Calculated properties

According to DFT (r2SCAN), a neutral S-site vacancy (VS) (site 4 of 5) in MgZn5S5Se [R3m, rhombohedral] (vs. pure elements, 36 atoms/cell) has a defect formation enthalpy ΔHf of 4.2 eV.
At the DFT (PBEsol) level, a neutral V-on-Ti antisite (6-fold site) in Ti3VC2 [P63/mmc] (48-atom cell, from the pure elements) (remark: doubtful: the cells may differ in a second way, such as a distortion that only some of them made, so their differences needn't come from the stated change) shows a defect formation enthalpy ΔHf of 0.3 eV.
According to r2SCAN+D4, a neutral N-site vacancy (VN) (site 2 of 4) in ordered In0.75Al0.25N [Pmn2_1, orthorhombic] (vs. pure elements, 32 atoms/cell) has a defect formation enthalpy ΔHf of 2.8 eV.
At the MACE-MPA-0 (machine-learned potential) level, a neutral O interstitial in SrInBi2 [P4/mmm] (32-atom cell, from the pure elements) shows a defect formation enthalpy ΔHf of -2.4 eV.
According to DFT (PBEsol), a neutral Nb vacancy (site 2 of 7) in Nb13W3 [Amm2] (32-atom cell, Nb-rich) has a defect formation enthalpy ΔHf of 3.2 eV.
At the DFT-LDA level, a neutral In-site vacancy (VIn) in a sheet of InSe2 (In-rich limit, 24-atom supercell) (remark: doubtful: it includes the strain energy of another functional's geometry) shows a defect formation enthalpy ΔHf of 3.4 eV.
According to PET-OMat-S (machine-learned potential), a neutral Br antisite on the Cl site (BrCl) in ordered CsCl0.75Br0.25 [Pm-3m, cubic] (vs. pure elements, 32 atoms/cell) has a defect formation enthalpy ΔHf of 0.4 eV.
At the hybrid DFT (HSE06) level, a neutral Li interstitial in Al2Ti2GeO9 [C2/m] (56-atom cell, from the pure elements) shows a defect formation enthalpy ΔHf of -1.4 eV.
According to PET-OMat-S (machine-learned potential), a neutral S antisite on the Ag site (SAg) in RbAgZnS2 [Cmme, orthorhombic] (vs. pure elements, 40 atoms/cell) has a defect formation enthalpy ΔHf of 1.0 eV.
At the PET-OMAD-S (machine-learned potential) level, neutral B at an interstitial site (B_i) in MgPd7Sb2As2 [C2/m, monoclinic] (vs. pure elements, 48 atoms/cell) shows a defect formation enthalpy ΔHf of 0.7 eV.
According to DFT (r2SCAN), a neutral In antisite on the Sn site (InSn) in SnIn2GeP4 [Fmm2, orthorhombic] (vs. pure elements, 32 atoms/cell) has a defect formation enthalpy ΔHf of -0.5 eV.
At the DFT (PBEsol) level, a neutral Ti-site vacancy (VTi) (site 2 of 3) in Ti4Mo3Al9 [P4/mmm, tetragonal] (vs. pure elements, 32 atoms/cell) shows a defect formation enthalpy ΔHf of 2.0 eV.
According to DFT-LDA, neutral B at an interstitial site (B_i) in Pd2Au [I4/mmm, tetragonal] (Pd-rich limit, 27-atom supercell) (remark: doubtful: it includes the strain energy of another functional's geometry) has a defect formation enthalpy ΔHf of -1.4 eV.
At the PET-OMat-S (machine-learned potential) level, a neutral Cu vacancy (14-fold site) in CoNi3Cu2Al6 [Amm2] (24-atom cell, from the pure elements) shows a defect formation enthalpy ΔHf of 0.4 eV.
At the MS1 level, a neutral Co antisite on the Fe site (CoFe) (next to 8 Co) in Fe5Co7Pt2 [C2/m, monoclinic] (vs. pure elements, 28 atoms/cell) (remark: doubtful: it includes the strain energy of another functional's geometry) shows a defect formation enthalpy ΔHf of 0.3 eV.
At the DFT (PBEsol) level, a neutral N-site vacancy (VN) (site 4 of 4) in Ti5NbC2N4 [P3m1, trigonal] (vs. pure elements, 48 atoms/cell) shows a defect formation enthalpy ΔHf of 2.8 eV.